First-principles data

With r2SCAN+D4, we obtain for tetragonal CsAuCl3 perovskite (I4/mmm) a theoretical band gap of 0.78 eV.